Calculated properties

## tetragonal Pb4CdSSe4 (I-4m2), lattice parameters set to CdHg4SSe4 values
DFT (PBEsol) results
lowest zone-center optical phonon frequency (negative if imaginary): -87.07 cm⁻¹

## tetragonal ZrBa2S2Te2 (I4/mmm)
r²SCAN-L results
remark: doubtful: the gap is so narrow that the bands may be inverted
orientationally averaged effective hole mass (harmonic average): 0.365 m₀

## tetragonal Ga5FeLa (P4/mmm)
HSE06 hybrid DFT results
remark: not the ground state; doubtful
calculated band gap: 0.0 eV

## orthorhombic MnSr2O3 (Immm)
r2SCAN meta-GGA results
unit cell dimension a: 3.585 angstrom
b-axis lattice constant: 3.883 angstrom
cell parameter along the c axis: 12.68 angstrom
density: 5.236 g/cc
average distance from each atom to its closest neighbor: 2.138 angstrom
average distance from Mn to its 4 nearest neighbors: 1.948 angstrom

## tetragonal AlZn2CuSe4 (I-42m)
PET-OMat-S (machine-learned potential) results
elastic tensor component C44: 39.12 GPa
isotropic Poisson ratio (VRH): 0.293
polycrystalline longitudinal elastic wave velocity v_l: 4.484 km/s
transverse sound velocity v_t of the polycrystalline aggregate: 2.427 km/s
elastic Debye temperature θ_D: 284.0 K

## tetragonal Ni4GeSi (P4/mmm)
r2SCAN meta-GGA results
remark: without LO-TO splitting
ω_max(Γ): 422 cm⁻¹

## Cs2Cu2Cl2IBr (Amm2), +1.5% uniaxial strain along [001]
PET-MAD-S 1.6 (machine-learned potential) results
cell volume per atom: 32 Å3/atom

## IrB (P63/mmc)
CHGNet 0.3.0 (machine-learned potential) results
remark: doubtful: it relaxed to a cell whose proportions differ from the given one's by over 8%
cell volume per atom: 11 Å3/atom